Computed values

crystal	symmetry	theory	density of states within about 0.2 eV of the Fermi energy [states/eV per atom]	⟨vF⟩ [10⁵ m/s]
Re3Ge	I4/mmm	DFT-PBEsol	1.156	3.954
beta-molybdenum digermanide	-	MS2	0.166	4.011